Computed values

Q: What does r2SCAN give for scandium vanadate (space group P2/c, no. 13) (300 K)?
A: The median velocity of phonons carrying heat along the worst-conducting direction is 2.1 km s⁻¹ and the median τph (heat carriers, lowest-κ direction) is 0.75 ps.

Task: estimate the r2SCAN+rVV10 result for I2Te2Th (space group C2/m, no. 12) (600 K).
Answer: median velocity of phonons carrying heat along the worst-conducting direction 0.78 km s⁻¹ and median τph (heat carriers, lowest-κ direction) 13 ps

Q: What does r2SCAN give for BaHf2Mg2O7 (space group I4/mmm, no. 139) (300 K)?
A: The median speed of heat-carrying phonons along the highest-κ direction is 2.3 km s⁻¹ and the median phonon scattering time for heat-carrying modes in the direction of best heat conduction is 2.6 ps.

Task: estimate the r2SCAN+U result for CaMnO6Sb (space group P-31c, no. 163) (300 K).
Answer: median velocity of phonons carrying heat along the worst-conducting direction 1.9 km s⁻¹ and median τph (heat carriers, lowest-κ direction) 11 ps